| Compound | Symmetry | Functional | net magnetic moment μ [μB per atom] |
|---|---|---|---|
| TcTe2O6 | P-42_1m, No. 113 | r2SCAN | 0.00 |
| Ga3Bi5 | Pmna, No. 53 | r2SCAN+rVV10 | 0.00 |